Calculated properties

Compound	Space group	Case	Method	Result
Sr2NiIn4Ga6	I4/mmm	-	GGA-PBE	largest spin moment on one atom 0.000 μB
K3YNi2O6	Pnnm	-	PBE+U	largest spin moment on one atom 1.940 μB
Cs2Rb2Mn2O5	C2/c	-	PBE+U	largest spin moment on one atom 3.910 μB
Nb3FeCo8	P63mc	-	GGA-PBE	largest spin moment on one atom 1.980 μB
Nb2TiO6	P-3m1	-	GGA-PBEsol	largest spin moment on one atom 0.489 μB
EuNiAl4	P21/m	-	PBE+U	largest spin moment on one atom 6.670 μB
Pb3SnRu2O9	P4/mmm	+1% biaxial strain in the (110) plane	GGA-PBE	largest spin moment on one atom 1.279 μB
In3V5O14	P31m	-	r²SCAN	largest spin moment on one atom 0.000 μB
Bi2ScFeO6	R3	-	r²SCAN	largest spin moment on one atom 4.093 μB
RbFeTe2	C2/c	+1.5% biaxial strain in the (100) plane	GGA-PBE	largest spin moment on one atom 2.959 μB; energy relative to the unstrained cell 1.053 meV/atom; mean in-plane stress, positive in tension 0.323 GPa
KMgNiO6I	P312	+3.6% biaxial strain in the (0001) plane	PBEsol+U	largest spin moment on one atom 1.721 μB
ReAg2Cl6	R-3	-	GGA-PBE	largest spin moment on one atom 1.732 μB